Calculated properties

bare amorphous InGaZnO4, Ta atom (bonded to 5 Cl, and to O of the surface) of intact adsorbed TaCl5, coverage 0.86 per nm²; r2SCAN ΔSCF on r2SCAN+rVV10 geometries (remark: not checked against measurements; one small patch, and a learned potential made the glass; partly dissociated, with a bond stretched by over 18%; a bond of the surface opens; less sure for a transition metal in a compound); Ta 4f7/2 initial-state shift vs. Ta bound to 5 Cl in TaCl5(g): -0.11 eV
unpassivated silicon (100) in the p(2×2) tilted-dimer structure, Ta atom (bonded to 5 Cl, and to Si of the surface) of intact adsorbed TaCl5, areal coverage of 0.85 per square nanometer; r2SCAN ΔSCF on r2SCAN+rVV10 geometries (remark: not checked against measurements; partly dissociated, with a bond stretched by over 18%; at best metastable, as a reacted form is lower; less sure for a transition metal in a compound); Ta 4f7/2 initial-state shift vs. Ta bound to 5 Cl in TaCl5(g): -0.11 eV
β-Si3N4(0001) with 6.0 NH2 and 6.0 NH per nm², Ta atom (bonded to 5 Cl, and to N of the surface) of intact adsorbed TaCl5, coverage 0.67 per nm²; r2SCAN ΔSCF on r2SCAN+rVV10 geometries (remark: not checked against measurements; a bond of the surface opens; less sure for a transition metal in a compound); Ta 4f7/2 initial-state shift vs. Ta bound to 5 Cl in TaCl5(g): -2.59 eV